Q: What does PBE0-D3(BJ)//ωB97X-D3(BJ) give for dissociative electron attachment to gas-phase GaHCl yielding GaCl⁻ + H (remark: not checked against measurements)?
A: The thermochemical threshold energy at 0 K is 0.70 eV.